First-principles data

InGa₂PSb₂ (I4̄m2), (100)-oriented surface, 4.3 Å thin film by PBEsol+D3(BJ) => ionisation energy 4.46 eV
InGaTe2 (P63mc), sheet, 2 layers by HSE03 (remark: doubtful) => ionisation energy 5.16 eV